When the vacancy-O pair (V_S–O_S) in molybdenite (molybdenum(IV) sulfide) [#194] (2H, expt. lattice, q = 0, defect point group C_3v) is calculated with hybrid DFT (HSE06), the mean distance from O to 3 Mo neighbours (for the defect's O) is 2.030 Å.
We ran hybrid DFT (HSE06) on Pd at an interstitial site (Pd_i) in cubic diamond (carbon) (remark: a lower state may be missing; not converged with the cell's size; this method missed its lab check on levels) and found that its emission width at 300 K (hole capture at charge -1) is 0.33 eV.
We ran r²SCAN on r²SCAN+rVV10 geometries on an O atom (bonded to 3 Cu of the surface) of reacted O3 (split into O2 (on Cu) and O (on Cu)) on clean Cu(111) (coverage 1.14 × 10¹⁴ cm⁻²) (remark: other products may be lower) and found that its Bader charge of O (ground state) is -0.95 e, its Bader charge of O (with the core hole, counting its charge) is -0.71 e and its adsorbate's gain of Bader electrons with the core hole (which overstates the charge transfer) is 0.78.
When gaseous SbI2 (name: antimony diiodide) is calculated with PBE0-D3(BJ)//ωB97X-D3(BJ) (remark: not checked against measurements; probably a little low, as the bonds to iodine come out too short), the vertical electron affinity is 1.83 eV.
When an O atom (bonded to 1 In, 1 Ga and 2 Zn; 2.98 Å from the defect) at interstitial H (charge -1; as H on metal; nearest metals Zn at 1.6 Å, Ga at 2.2 Å, Zn at 2.7 Å, Ga at 2.9 Å and In at 3.0 Å) in a-InGaZnO (In:Ga:Zn = 1:3:2) is calculated with LAK on r²SCAN geometries (remark: such values missed their lab check; a learned potential made the glass; usually not the lowest form at this charge), the quadrupole coupling C_Q of ¹⁷O is 3.08 MHz.
When Ca-doped GaN in the planar-constrained layered hexagonal phase (12.5% cation substitution, compensating vacancies at 4.17% of N sites) (fully relaxed Ga42Ca6N46 supercell, one special quasi-random structure) is calculated with r²SCAN+rVV10, the effective coordination number of Ga is 3.7, the mean bond length of Ga is 1.961 Å, the effective coordination number of Ca is 3.6, the mean bond length of Ca is 2.241 Å, the effective coordination number of N is 3.6 and the mean bond length of N is 1.972 Å.
We ran hybrid DFT (HSE06) on Sb replacing As (Sb_As) in aluminum arsenide and found that its only stable charge is 0.00 e.
When the Al adatom on Al/Ta-terminated D022 Al3Ta(112) (ideal truncation of the bulk crystal) is calculated with DFT (r2SCAN) (remark: not checked against measurements; uses lower magnetic states in which it wasn't relaxed), the Vineyard attempt frequency (across [11-1]) is 3.1 THz and the magnitude of the saddle's imaginary frequency (across [11-1]) is 2.6 THz.